DFT results

In2Ga6Te3Se5 in P3m1 by revPBE+D3(BJ) (remark: doubtful: it includes the strain energy of another functional's geometry) -> formation energy per atom -0.44 eV atom⁻¹
LaIr2As2 in P4/nmm by PET-OMAD-S (machine-learned potential) -> formation energy per atom -0.76 eV atom⁻¹
ZnScAlO4 in Imma by r²SCAN -> formation energy per atom -2.99 eV atom⁻¹
In4GaBAl2Sb8 in Cm by MACE-MPA-0 (machine-learned potential) -> formation energy per atom 0.00 eV atom⁻¹
In4GaB3Al2Sb10 in C2 by r²SCAN -> formation energy per atom 0.07 eV atom⁻¹
orthorhombic SrCuO2 by optB86b-vdW (remark: doubtful: it includes the strain energy of another functional's geometry) -> formation energy per atom -1.93 eV atom⁻¹
Ga5AlP5N in Cm by SevenNet-l3i5 (machine-learned potential) -> formation energy per atom -0.38 eV atom⁻¹
TiMo in Cmmm by SevenNet-l3i5 (machine-learned potential) -> formation energy per atom -0.16 eV atom⁻¹
HfZrGe2O8 in Pm by MACE-MPA-0 (machine-learned potential) -> formation energy per atom -2.58 eV atom⁻¹
In2GaAs3 in I-4m2 by DFT-LDA -> formation energy per atom -0.22 eV atom⁻¹
MgCdZn4O6 in R3 by SevenNet-0 (machine-learned potential) -> formation energy per atom -1.59 eV atom⁻¹
Zr2VRe3 in P63/mmc by GGA-PBE -> formation energy per atom -0.38 eV atom⁻¹